Calculated properties

crystal  case  functional  remark  result
formation of [Mg(C2H4NO2)(H2O)4]⁺ from [Mg(H2O)6]²⁺ and C2H4NO2⁻ with release of 2 H2O in aqueous solution  ligand, in any protonation state: glycinate  ωB97M-V/SMD//B3LYP-D4 with 12 explicit outer waters  this method missed its lab check; the method's mean absolute error on like measurements is 1.8 log units  base-10 logarithm of the binding constant K at 25 °C 5.4; standard molar Gibbs energy of reaction at 25 °C -30.6 kJ mol⁻¹
[Bi(NH3)(H2O)7]³⁺(aq) + NH3(aq) ⇌ [Bi(NH3)2(H2O)6]³⁺(aq) + H2O  -  r2SCAN-D4/SMD//B3LYP-D4 with 12 explicit outer waters  the same calculation in ωB97M-V/SMD missed its lab check; the method's mean absolute error on like measurements is 1.9 log units  base-10 logarithm of the binding constant K at 25 °C 1.6
ligand substitution [Mg(H2O)6]²⁺ + C4H4O6²⁻ ⇄ [Mg(C4H4O6)(H2O)5]⁰ + H2O in aqueous medium  ligand, in any protonation state: L-tartrate  ωB97M-V/C-PCM//B3LYP-D4 with no outer waters  the same calculation in ωB97M-V/SMD missed its lab check  base-10 logarithm of the binding constant K at 25 °C 13.5
ligand exchange [Co(H2O)6]²⁺ + H2P2O7²⁻ ⇄ [Co(H2P2O7)(H2O)4]⁰ + 2 H2O in aqueous medium  ligand, in any protonation state: pyrophosphate  r2SCAN-D4/SMD//B3LYP-D4 with 12 explicit outer waters  the same calculation in ωB97M-V/SMD missed its lab check; the method's mean absolute error on like measurements is 1.9 log units  base-10 logarithm of the binding constant K at 25 °C 2.4
reaction [Sn(NH3)(H2O)5]²⁺ + NH3 ⇌ [Sn(NH3)2(H2O)2]²⁺ + 3 H2O in aqueous solution  -  PBE0-D3(BJ)/SMD//B3LYP-D4 with 12 explicit outer waters  the same calculation in ωB97M-V/SMD missed its lab check; the method's mean absolute error on like measurements is 2.2 log units  base-10 logarithm of the binding constant K at 25 °C 7.0
the aqueous equilibrium [Fe(H2O)6]³⁺ + C2H4O7P2⁴⁻ ⇌ [Fe(C2H5O7P2)(OH)(H2O)3]⁻ + 2 H2O  ligand, in any protonation state: 1-hydroxyethane-1,1-diphosphonate  PBE0-D3(BJ)/SMD//B3LYP-D4 with 12 explicit outer waters  the same calculation in ωB97M-V/SMD missed its lab check; the method's mean absolute error on like measurements is 2.2 log units  base-10 logarithm of the binding constant K at 25 °C 23.5
formation of [Cd(H3SiO4)(H2O)5]⁺ from [Cd(H2O)7]²⁺ and H3SiO4⁻ with release of 2 H2O in aqueous solution  ligand, in any protonation state: silicate  ωB97M-V/SMD//B3LYP-D4 with no outer waters  this method missed its lab check; the method's mean absolute error on like measurements is 8.1 log units  base-10 logarithm of the binding constant K at 25 °C 9.0; standard molar Gibbs energy of reaction at 25 °C -51.5 kJ mol⁻¹
formation of [Hg(C6H5N3)(OH)(H2O)]⁺ from [Hg(H2O)6]²⁺ and C6H4N3⁻ with release of 4 H2O in aqueous solution  ligand, in any protonation state: benzotriazole  r2SCAN-D4/SMD//B3LYP-D4 with 12 explicit outer waters  the same calculation in ωB97M-V/SMD missed its lab check; the method's mean absolute error on like measurements is 1.9 log units  base-10 logarithm of the binding constant K at 25 °C 9.4
ligand exchange reaction [Co(H2O)6]³⁺ + C3H3N2⁻ → [Co(C3H3N2)(H2O)5]²⁺ + H2O in water  ligand, in any protonation state: imidazole  PBE0-D3(BJ)/SMD//B3LYP-D4 with 12 explicit outer waters  the same calculation in ωB97M-V/SMD missed its lab check; the method's mean absolute error on like measurements is 2.2 log units; a ligand is largely a radical, so the oxidation state is only formal  base-10 logarithm of the binding constant K at 25 °C 21.4
[Co(H2O)6]²⁺ + C7H6N2 ⇌ [Co(C7H6N2)(H2O)5]²⁺ + H2O in water  ligand, in any protonation state: benzimidazole  PBE0-D3(BJ)/SMD//B3LYP-D4 with 12 explicit outer waters  the same calculation in ωB97M-V/SMD missed its lab check; the method's mean absolute error on like measurements is 2.2 log units  base-10 logarithm of the binding constant K at 25 °C 3.8
the aqueous equilibrium [Cr(H2O)6]³⁺ + Cl⁻ ⇌ [CrCl(H2O)5]²⁺ + H2O  -  LC-ωPBE-D3(BJ)/SMD//B3LYP-D4 with no outer waters  the same calculation in ωB97M-V/SMD missed its lab check; the method's mean absolute error on like measurements is 8.8 log units  base-10 logarithm of the binding constant K at 25 °C 12.2
reaction of [Zn(H2O)6]²⁺ with C2H3O2⁻ in water to give [Zn(C2H3O2)(H2O)5]⁺ and H2O  ligand, in any protonation state: acetate  ωB97M-V/SMD//B3LYP-D4 with 12 explicit outer waters  this method missed its lab check; the method's mean absolute error on like measurements is 1.8 log units  base-10 logarithm of the binding constant K at 25 °C 2.7; standard molar Gibbs energy of reaction at 25 °C -15.6 kJ mol⁻¹
reaction of [Mn(H2O)6]²⁺ with HO2⁻ in water to give [Mn(HO2)(H2O)5]⁺ and H2O  ligand, in any protonation state: peroxide  ωB97M-V/C-PCM//B3LYP-D4 with no outer waters  the same calculation in ωB97M-V/SMD missed its lab check  base-10 logarithm of the binding constant K at 25 °C 16.1
F⁻ coordination to the [SnF(H2O)3]⁺ cation in water, giving neutral [SnF2(H2O)] with loss of 2 H2O  -  PBE0-D3(BJ)/SMD//B3LYP-D4 with 12 explicit outer waters  the same calculation in ωB97M-V/SMD missed its lab check; the method's mean absolute error on like measurements is 2.2 log units  base-10 logarithm of the binding constant K at 25 °C 3.4
binding of Cl⁻ to [ZrCl2(H2O)6]²⁺ in water to give [ZrCl3(H2O)4]⁺ and 2 H2O  -  PBE0-D3(BJ)/SMD//B3LYP-D4 with 12 explicit outer waters  the same calculation in ωB97M-V/SMD missed its lab check; the method's mean absolute error on like measurements is 2.2 log units  base-10 logarithm of the binding constant K at 25 °C 0.1
formation of [Ba(H3SiO4)(H2O)7]⁺ from [Ba(H2O)9]²⁺ and H3SiO4⁻ with release of 2 H2O in aqueous solution  ligand, in any protonation state: silicate  LC-ωPBE-D3(BJ)/SMD//B3LYP-D4 with no outer waters  the same calculation in ωB97M-V/SMD missed its lab check; the method's mean absolute error on like measurements is 8.8 log units  base-10 logarithm of the binding constant K at 25 °C 5.0